DFT results

β-Si3N4(0001) with OH and NH coverages of 6.0 and 6.0 nm⁻², etch step (*N)2(*NH)Si(OH) + HF(g) → (*N)(*NH)SiF(OH) + *NH (HF breaking the Si-N back bond (to *N), with a neighbouring group of the surface as the proton's relay), 1.50 nm² surface cell by r2SCAN+rVV10 (remark: the surface is metastable, as it has a lower form) => Si–F distance of the newly created bond at the product geometry 1.62 Å, O–H distance of the newly created bond at the product geometry 0.97 Å, N–H distance of the newly created bond at the product geometry 1.01 Å
H-terminated Si(111) (one H per surface Si atom), ordered monolayer of the alkene C13H26 (Si-H* + R-CH=CH2 → Si-CH2CH2R*, R = undecyl) by rev-vdW-DF2 (remark: not checked against measurements; a small difference, which magnifies errors) => ΔE_rxn per additional molecule for a coverage change from 3.13 to 3.91 nm⁻² (exothermic if negative) -2.4 eV, ΔE_rxn per additional molecule for a coverage change from 3.91 to 5.21 nm⁻² (exothermic if negative) 0.2 eV
Hf0.5Zr0.5O2 (polar orthorhombic Pca2₁) doped with Nd on 18.8% of the cation sublattice and charge-balanced by vacancies on 4.69% of O sites, zero stress, single Hf13Zr13Nd6O61 SQS, single domain, axis 1 ∥ long axis, axis 3 ∥ P (fluorite reference) by r2SCAN+rVV10 (remark: not checked against measurements; the polar phase is strongly distorted) => e33 0.01 C/m², e31 0.54 C/m², e32 -0.34 C/m², e15 0.25 C/m², e24 0.73 C/m²
rocksalt-structured SrO/BaO superlattice with (110) interfaces, alternating 2 and 1 cation planes, zero stress by LDA (remark: not checked against measurements) => energy relative to 0.667 rock-salt SrO + 0.333 rock-salt BaO 46.6 meV per formula unit
bare, unpassivated amorphous InGaZnO4, O atom (bonded to C, and to Zn of the surface) of intact adsorbed dicobalt hexacarbonyl tert-butylacetylene, coverage 0.86 × 10¹⁴ cm⁻² by r2SCAN on r2SCAN+rVV10 geometries (remark: one small patch, and a learned potential made the glass) => ground-state q_Bader(O) -1.21 e, O Bader charge (core-hole state, incl. hole charge) -0.74 e, Bader electrons gained by the adsorbate upon core-hole creation (overestimates the charge transfer) 0.10
the reaction 2 TaCl5(g) + 6 [Al(CH3)2Cl]2(g) → Ta2Al(s) + 11 Al(CH3)Cl2(g) + 13 CH3(g) by ωB97M-V with measured sublimation enthalpies and rev-vdW-DF2's formation energy of the solid (remark: this method missed its lab check) => change in enthalpy on reaction, ΔH, at 298 K 26.35 eV
isolated neutral Sc–Re atom pair, lowest electronic state found, relative to the separated-atom limit by scalar-relativistic MP2 (remark: not checked against measurements; lacks spin-orbit coupling, which matters here) => two-body interaction energy at 1 Å separation 127.5 eV, two-body interaction energy at 1.1 Å separation 76.08 eV, two-body interaction energy at 1.2 Å separation 44.57 eV
[-111] symmetric tilt GB Σ13(431) of bcc-Mo by RPBE (remark: the same calculation in r2SCAN missed its lab check) => grain boundary energy 1.730 J m⁻²
gas-to-solid reaction forming one NiSi2(s) from Ni(CH2CHCH2)2(g) and 2 SiH4(g), with 3 C2H2(g) and 6 H2(g) as by-products by rev-vdW-DF2 (remark: this method missed its lab check, putting depositions too far uphill) => electronic reaction energy ΔEr 4.76 eV, Gibbs free energy of reaction at 200 °C and 1 bar partial pressure of each gas 0.39 eV, Gibbs free energy of reaction at 300 °C and 1 bar partial pressure of each gas -0.38 eV, Gibbs free energy of reaction at 400 °C and 1 bar partial pressure of each gas -1.16 eV
the aqueous cleavage of the Si-N bond of Si(NH2)2(OH)-NHSiH3 (a cluster model of silicon nitride) by water (helped by H3PO4), 3 further explicit waters, etchant at 1 mol/L, associative path by r2SCAN-D4/SMD//B3LYP-D4 (remark: this method missed its lab check; the change with temperature is unreliable; probably overstates the barrier, as another protonated group would leave first; ωB97M-V's Si-N barriers are far below those from measured etch rates) => log10 k (Eyring, per bond, k in s⁻¹, 80 °C, 1 M etchant) 6.5, log10 k (Eyring, per bond, k in s⁻¹, 160 °C, 1 M etchant) 7.7
calcium and silicon co-doped AlN, rocksalt phase, at 8.33% and 8.33% of the cation sites, respectively, unstressed, disorder represented by a single Al40Ca4Si4N48 quasirandom cell by r2SCAN+rVV10 (remark: this method missed its lab check) => energy above the wurtzite phase 345.5 meV per formula unit
amorphous SiO2 with one added Pb atom, EF = Eg/2 above the VBM by HSE06 on r2SCAN geometries (remark: not checked against measurements; a learned potential made the glass) => most stable charge state 1 e